hexagonal ordered LiMg$_{1.5}$Hg$_{1.5}$ in P6$_{3}$/mcm | r²SCAN+rVV10 | magnetization M: 0.0 Bohr magnetons per atom
Sc4NaSe5 in Immm | r²SCAN+rVV10 | magnetization M: 0.0 Bohr magnetons per atom
orthorhombic NH$_{4}$SnCl$_{3}$ in Pnma | r²SCAN+rVV10 | magnetization M: 0.0 Bohr magnetons per atom
rhombohedral ScCuBe$_{2}$ in R$\bar{3}$m | r²SCAN | magnetization M: 0.0 Bohr magnetons per atom
TlBiTe2 in R-3m | rev-vdW-DF2 | magnetization M: 0.0 Bohr magnetons per atom
rhombohedral ordered K$_{2}$Se$_{0.5}$S$_{0.5}$ in R$\bar{3}$m | r²SCAN | magnetization M: 0.0 Bohr magnetons per atom
orthorhombic LaThB$_{2}$N$_{2}$ in Amm2 | r²SCAN | magnetization M: 0.0 Bohr magnetons per atom
tetragonal LuPd$_{2}$Au in I4/mmm | r²SCAN | magnetization M: 0.0 Bohr magnetons per atom
Li2BiTa3S6 in C2/m | optB86b-vdW | magnetization M: 0.0 Bohr magnetons per atom
cubic LaTh in Fd$\bar{3}$m | r²SCAN+rVV10 | magnetization M: 0.0 Bohr magnetons per atom
tetragonal Mo$_{2}$CH in P4/mmm | PBEsol | magnetization M: 0.0 Bohr magnetons per atom
orthorhombic YGa in Cmcm | r²SCAN+rVV10 | magnetization M: 0.1 Bohr magnetons per atom
rhombohedral SrMgBiH in R$\bar{3}$m | PBEsol | magnetization M: 0.0 Bohr magnetons per atom
orthorhombic NaTi$_{2}$N$_{3}$ in Cmc2$_{1}$ | r²SCAN+rVV10 | magnetization M: 0.0 Bohr magnetons per atom
tetragonal TaO(PO$_{4}$) in P4$_{1}$ | r²SCAN | magnetization M: 0.0 Bohr magnetons per atom
tetragonal Li$_{2}$NiP$_{2}$ in I$\bar{4}$m2 | r²SCAN | magnetization M: 0.0 Bohr magnetons per atom
CeRuSi3 in I4mm | r²SCAN (remark: the magnetic order is undecided) | magnetization M: 0.1 Bohr magnetons per atom
orthorhombic GeAs$_{2}$S in Pmmn | r²SCAN+D4 | magnetization M: 0.0 Bohr magnetons per atom
hexagonal Zr$_{2}$SnB in P6$_{3}$/mmc | r²SCAN+rVV10 | magnetization M: 0.0 Bohr magnetons per atom
rhombohedral ordered Ba$_{0.5}$Sr$_{0.5}$Cu in R3m | r²SCAN+rVV10 | magnetization M: 0.0 Bohr magnetons per atom
rhombohedral Zn$_{2}$ScSbO$_{6}$ in R3 | r²SCAN | magnetization M: 0.0 Bohr magnetons per atom
monoclinic LiSi$_{2}$BO$_{6}$ in P2$_{1}$ | r²SCAN | magnetization M: 0.0 Bohr magnetons per atom
monoclinic GeHPO$_{3}$ in Pc | r²SCAN | magnetization M: 0.0 Bohr magnetons per atom
monoclinic KBa$_{3}$Ge$_{4}$ in P2/m | r²SCAN | magnetization M: 0.0 Bohr magnetons per atom